Computed values

* GaAs (gallium monoarsenide), (As(Ga) + Sn(Ga)) complex, charge +1: r2SCAN (remark: such values missed their lab check, which had only other elements; one k-point can split like atoms by about 0.3 eV) Ga 2p EB(defective) − EB(pristine) in the initial-state picture for an atom 3.5 Å from the defect centre 0.33 eV, Ga 2p EB(defective) − EB(pristine) in the initial-state picture for an atom 3.8 Å from the defect centre 0.04 eV, mean initial-state Ga 2p binding energy shift of 2 atoms at 4.5 Å from the defect centre, relative to the pristine crystal 0.17 eV, Ga 2p EB(defective) − EB(pristine) in the initial-state picture for an atom 5.0 Å from the defect centre 0.16 eV